Computed values

## surface step chd* → cyclo[CH₂CHCHCHCHCH]* + H* on the Mo(110) surface carrying 10.7 preadsorbed F per nm², 1.12 nm² cell, chd: 1,3-cyclohexadiene
rev-vdW-DF2 results
remark: this method missed its lab check on clean surfaces' barriers; the layer has a lower arrangement that the search missed; the layer rearranges into a higher form than its reference, and a lower one may exist
ETS(covered) − ETS(clean), both relative to the gas phase: 0.45 eV

## reaction SiH3CH3* → SiH2CH3* + H* on Si-terminated IrSi(011) (axes b < a < c) precovered with 8.9 CH3 per nm², supercell area of 1.57 nm²
RPBE//rev-vdW-DF2 results
remark: the layer has a lower arrangement that the search missed; counts from the reactant's rearranged layer; the top may be too high, as its layer is in a higher form than the reactant's; the clean surface's value is doubtful
ETS(covered) − ETS(clean), both relative to the gas phase: 2.88 eV

## the reaction HF* → F* + H* on Ru/Si-terminated CsCl-type RuSi(110) precovered with 10.3 F per nm², 0.97 nm² cell
optB88-vdW//rev-vdW-DF2 results
remark: the same calculation in rev-vdW-DF2 missed its lab check on clean surfaces' barriers; the layer has a lower arrangement that the search missed; the barrier may be too high, as the path starts above the reactants' lowest state; the surface itself rearranges; counts from the reactant's rearranged layer; the top may be too high, as its layer is in a higher form than the reactant's; the search may have missed a lower arrangement of the layer; may include a further rebuilding of the surface; the layer is metastable; a lower path, on which other bonds change too, may exist; it binds differently on the clean surface
ETS(covered) − ETS(clean), both relative to the gas phase: 0.69 eV

## reaction Ru(C6H6)(chd)* → Ru(chd)* + C6H6* on Al-terminated RuAl(100) precovered with 6.2 CH3 per nm², 1.61 nm² cell, chd: 1,3-cyclohexadiene
optB88-vdW//rev-vdW-DF2 results
remark: the same calculation in rev-vdW-DF2 missed its lab check on clean surfaces' barriers; the clean surface's value is doubtful
ETS(covered) − ETS(clean), both relative to the gas phase: 0.02 eV

## cleavage of AlCl₃* into AlCl₂* and Cl* on the (110) face of Al/Ni-terminated NiAl predosed with 2.4 acac per square nanometre, 1.64 nm² cell, acac: acetylacetonate
r2SCAN+rVV10//rev-vdW-DF2 results
remark: the same calculation in rev-vdW-DF2 missed its lab check on clean surfaces' barriers; the saddle has no imaginary mode on a rigid slab; the clean surface's cell may differ in width
ETS(covered) − ETS(clean), both relative to the gas phase: -0.27 eV

## reaction Ru(C2H5)Cp(CO)2* → RuCp(CO)2* + C2H5* on Ru(10-15) precovered with 1.8 (Cp) per nm², supercell area of 1.69 nm²
r2SCAN+rVV10//rev-vdW-DF2 results
remark: the same calculation in rev-vdW-DF2 missed its lab check on clean surfaces' barriers; the barrier may be far too high, as the path may not begin at the reactant's lowest pose; it binds differently on the clean surface
ETS(covered) − ETS(clean), both relative to the gas phase: 0.41 eV

## the reaction Ti(N(CH3)2)4* → Ti(N(CH3)2)3* + N(CH3)2* on Si-terminated C54-TiSi2(111) precovered with 5.5 I per nm², 1.82 nm² cell
rev-vdW-DF2 results
remark: this method missed its lab check on clean surfaces' barriers; the barrier may be too high, as the path starts above the reactants' lowest state; the layer rearranges into a higher form than its reference, and a lower one may exist; the clean surface was searched harder than the layer; it binds differently on the clean surface
ETS(covered) − ETS(clean), both relative to the gas phase: 1.22 eV

## decomposition of AlI₃* to AlI₂* + I* over Al/Ir-terminated IrAl(110) in the presence of preadsorbed atomic chlorine (7.8 atoms/nm²), supercell area of 1.02 nm²
rev-vdW-DF2 results
remark: this method missed its lab check on clean surfaces' barriers; the barrier may be too high, as the path starts above the reactants' lowest state; the saddle is mainly another motion than the bond's breaking; it binds differently on the clean surface
ETS(covered) − ETS(clean), both relative to the gas phase: 2.98 eV

## dissociation of adsorbed Si₂Cl₆ into adsorbed SiCl₂SiCl₃ and Cl on the Co-covered, Si-terminated CoSi₂(111) surface (5.4 Co nm⁻²), supercell area of 1.12 nm²
RPBE//rev-vdW-DF2 results
remark: the saddle is mainly another motion than the bond's breaking; it binds differently on the clean surface
ETS(covered) − ETS(clean), both relative to the gas phase: -1.13 eV

## reaction Co(Me-amd)2* → Co(CH3NC(CH3)NCH2)(Me-amd)* + H* on Co/Si-terminated CoSi(100) precovered with 3.8 I per nm², 1.56 nm² cell, Me-amd: N,N'-dimethylacetamidinate
r2SCAN+rVV10//rev-vdW-DF2 results
remark: the same calculation in rev-vdW-DF2 missed its lab check on clean surfaces' barriers; the barrier may be far too high, as the path may not begin at the reactant's lowest pose; the search may have missed a lower arrangement of the layer; the clean surface was searched harder than the layer; the slab's lower magnetic state isn't used; may be bound too weakly, as this method favours another spin; it binds differently on the clean surface
ETS(covered) − ETS(clean), both relative to the gas phase: 1.23 eV

## dissociation step *Ir(CH₂CHCH₂)₃ → *Ir(CH₂CHCH₂)₂ + *CH₂CHCH₂ on O/Ir(111) with 5.0 O atoms per nm² already on the surface, supercell area of 1.61 nm²
RPBE//rev-vdW-DF2 results
remark: DFT didn't follow the whole path; the clean surface's value is doubtful; it binds differently on the clean surface
ETS(covered) − ETS(clean), both relative to the gas phase: -0.48 eV

## reaction H2* + Cl* → HCl* + H* on Si-terminated TaSi2(10-12) precovered with 9.2 Cl per nm², supercell area of 1.53 nm²
r2SCAN+rVV10//rev-vdW-DF2 results
remark: the same calculation in rev-vdW-DF2 missed its lab check on clean surfaces' barriers; the layer has a lower arrangement that the search missed; the surface itself rearranges; may include a further rebuilding of the surface; the layer is metastable
ETS(covered) − ETS(clean), both relative to the gas phase: 1.46 eV

## reaction (Cp)* → cyclo[CCHCHCHCH]* + H* on Si-terminated MnP-type RhSi(011) (axes b < a < c) precovered with 12.6 Si per nm², supercell area of 1.58 nm²
rev-vdW-DF2 results
remark: this method missed its lab check on clean surfaces' barriers; the barrier may be too high, as the path starts above the reactants' lowest state; the surface itself rearranges; the search may have missed a lower arrangement of the layer; the clean surface was searched harder than the layer
ETS(covered) − ETS(clean), both relative to the gas phase: 0.15 eV

## reaction Ti(N(CH3)2)2Cl2* → Ti(N(CH3)2)2Cl* + Cl* on Al-terminated γ-TiAl(110) precovered with 5.8 C2H5 per nm², supercell area of 1.37 nm²
r2SCAN+rVV10//rev-vdW-DF2 results
remark: the same calculation in rev-vdW-DF2 missed its lab check on clean surfaces' barriers; the barrier may be too high, as the path starts above the reactants' lowest state; the surface itself rearranges; the energy of spin polarization is rev-vdW-DF2's; the program warned about an electronic state; the layer rearranges into a higher form than its reference, and a lower one may exist; may include a further rebuilding of the surface; the slab's lower magnetic state isn't used; it binds differently on the clean surface
ETS(covered) − ETS(clean), both relative to the gas phase: 2.33 eV

## reaction NiCp(NO)* → Ni(NO)* + (Cp)* on Ni/Si-terminated NiSi(111) precovered with 1.9 (Cp) per nm², supercell area of 1.54 nm²
rev-vdW-DF2 results
remark: this method missed its lab check on clean surfaces' barriers; the surface itself rearranges; only an estimate, as no saddle converged; the clean surface's cell may differ in width
ETS(covered) − ETS(clean), both relative to the gas phase: 0.51 eV

## WCl₅–Cl bond-breaking step WCl₆* → WCl₅* + Cl* on Si-terminated t-WSi₂(112) with 4.8 CH₃ nm⁻² preadsorbed, supercell area of 1.24 nm²
rev-vdW-DF2 results
remark: this method missed its lab check on clean surfaces' barriers; the barrier may be too high, as the path starts above the reactants' lowest state; the layer rearranges into a higher form than its reference, and a lower one may exist; it binds differently on the clean surface
ETS(covered) − ETS(clean), both relative to the gas phase: 1.99 eV

## the reaction TaBr5* → TaBr4* + Br* on Al-terminated Al3Ta(110) precovered with 7.2 Br per nm², 1.4 nm² cell
rev-vdW-DF2 results
remark: this method missed its lab check on clean surfaces' barriers; the layer has a lower arrangement that the search missed; the surface itself rearranges; the layer rearranges into a higher form than its reference, and a lower one may exist; may include a further rebuilding of the surface; only an estimate, as no saddle converged; it binds differently on the clean surface
ETS(covered) − ETS(clean), both relative to the gas phase: 2.70 eV

## the reaction chd* → cyclo[CH2CHCHCHCHCH]* + H* on Rh(111) precovered with 1.3 hfac per nm², 1.57 nm² cell, chd: 1,3-cyclohexadiene, hfac: hexafluoroacetylacetonate
r2SCAN+rVV10//rev-vdW-DF2 results
remark: the same calculation in rev-vdW-DF2 missed its lab check on clean surfaces' barriers; the slab's lower magnetic state isn't used; the clean surface's cell may differ in width; the clean surface's value is doubtful
ETS(covered) − ETS(clean), both relative to the gas phase: -0.28 eV

## reaction Ti(N(CH3)2)2Cl2* → Ti(N(CH3)2)2Cl* + Cl* on Al-terminated Al3Ti(110) precovered with 8.6 Cl per nm², supercell area of 1.4 nm²
RPBE//rev-vdW-DF2 results
remark: the surface itself rearranges; the layer rearranges into a higher form than its reference, and a lower one may exist; may include a further rebuilding of the surface; the layer is metastable; only an estimate, as no saddle converged; it binds differently on the clean surface
ETS(covered) − ETS(clean), both relative to the gas phase: 2.03 eV

## SiH₄* → SiH₃* + H* on Si-terminated NbSi₂(101̄2) with 13.7 Si/nm² preadsorbed, supercell area of 1.53 nm²
RPBE//rev-vdW-DF2 results
remark: the layer has a lower arrangement that the search missed; it binds differently on the clean surface
ETS(covered) − ETS(clean), both relative to the gas phase: 1.12 eV

## reaction Ni(CH2CHCH2)(Cp)* → Ni(Cp)* + CH2CHCH2* on Si-terminated NiSi2(111) precovered with 5.2 I per nm², supercell area of 1.15 nm²
RPBE//rev-vdW-DF2 results
remark: it binds differently on the clean surface
ETS(covered) − ETS(clean), both relative to the gas phase: 1.29 eV

## reaction Ni(CH2CHCH2)(Cp)* → Ni(CH2CHCH2)* + (Cp)* on Ni-terminated δ-Ni2Si(100) (axes b < a < c) precovered with 22.9 Ni per nm², supercell area of 1.05 nm²
r2SCAN+rVV10//rev-vdW-DF2 results
remark: the same calculation in rev-vdW-DF2 missed its lab check on clean surfaces' barriers; may include the slab's own magnetism; the program warned about an electronic state; it binds differently on the clean surface
ETS(covered) − ETS(clean), both relative to the gas phase: -0.62 eV

## the reaction Al(CH3)2Cl* → Al(CH3)2* + Cl* on Al-terminated θ-CuAl2(001) precovered with 8.2 Cl per nm², 1.46 nm² cell
RPBE//rev-vdW-DF2 results
remark: the surface itself rearranges; the layer rearranges into a higher form than its reference, and a lower one may exist; only an estimate, as no saddle converged; it binds differently on the clean surface
ETS(covered) − ETS(clean), both relative to the gas phase: 3.13 eV

## SiH₃SiHSiH₃–H bond-breaking step Si₃H₈* → SiH₃SiHSiH₃* + H* on Si-terminated t-MoSi₂(112) with 1.8 C₆H₆ nm⁻² preadsorbed, supercell area of 1.65 nm²
rev-vdW-DF2 results
remark: this method missed its lab check on clean surfaces' barriers; the clean surface's cell may differ in width; it binds differently on the clean surface
ETS(covered) − ETS(clean), both relative to the gas phase: 0.11 eV